We ran r2SCAN on the metal atom (of those within 4 Å) whose 1s level changes most at an O vacancy (charge +2) in amorphous InGaZnO$_4$ (remark: such values missed their lab check, which had only other elements; a learned potential made the glass; some sites include a lasting rearrangement of the glass) and found that its 21-site mean of the magnitude of C_Q = eQV_zz/h for In-115 where the atom in question is In is 262 MHz, its smallest ¹¹⁵In NMR quadrupolar coupling magnitude C_Q among 21 sites where the atom in question is indium is 139 MHz, its maximum magnitude of the ¹¹⁵In quadrupolar coupling constant C_Q over 21 In sites is 395 MHz, its standard deviation (1σ) of the magnitude of the ¹¹⁵In quadrupolar coupling constant C_Q over 21 In sites is 84 MHz, its 8-site mean of the magnitude of C_Q = eQV_zz/h for In-115 bound to 4 O is 304 MHz and its 13-site mean of the magnitude of C_Q = eQV_zz/h for In-115 bound to 5 O is 237 MHz.